crystal; symmetry; functional; remark; formation energy from the elements [eV atom⁻¹]
cubic ordered BaZr0.5Ti0.5O3; Fm-3m; OFR2; -; -3.37
orthorhombic TiMgCu2S2Se2; Fmm2; r2SCAN+rVV10; -; -0.98
rhombohedral BiNaSSe; R3m; SCAN+rVV10; -; -0.81
cubic ZnTi6Si; Pm-3; PBEsol; -; -0.33
orthorhombic Cr3MnW2; Amm2; MS1; -; 0.17
tetragonal PdMoV; P4/nmm; HSE06; -; -0.20
Sr2ZnAl3; Cm; mBEEF; doubtful: it includes the strain energy of another functional's geometry; -0.29
rhombohedral Sc3O; R-3c; r²SCAN; -; -1.59
orthorhombic ZnBeSe2; Pmn2_1; PBEsol; -; -0.72
Nb2SiC; P63/mmc; r²SCAN; -; -0.64
monoclinic Fe3Ni2Co; C2/m; PBEsol; -; -0.01
tetragonal CuAg2; P4/mmm; HSE06; doubtful: it includes the strain energy of another functional's geometry; 0.06
rhombohedral Y3LaSr3O9; R3; MACE-MPA-0+D3(BJ) (machine-learned potential); -; -3.40
hexagonal TiBaAs2; P6_3/mmc; r²SCAN; -; -1.10
orthorhombic Ni2CuTa4; Cmmm; PET-OMat-S (machine-learned potential); -; -0.13
cubic HgCs2Se; Fm-3m; SevenNet-0 (machine-learned potential); -; -0.73
cubic ZnMn4Hf; F-43m; MACE-MPA-0 (machine-learned potential); -; -0.12
monoclinic AlB3PAs3; Pm; AM05; -; 0.04
trigonal Al2ZnAu2La; P-3m1; r²SCAN; -; -0.61
tetragonal CsO4I; I4_1/amd; PBEsol; -; -0.78
orthorhombic ordered Mg0.75Cd0.25O; Pmm2; rSCAN; doubtful: it includes the strain energy of another functional's geometry; -2.47
orthorhombic NiPdGeSi; Pmn2_1; PET-OMat-S (machine-learned potential); -; -0.39
orthorhombic SnTaTi2; Ama2; AM05; doubtful: it includes the strain energy of another functional's geometry; -0.25
ScZr2Si; I-4m2; HSE06; -; -0.33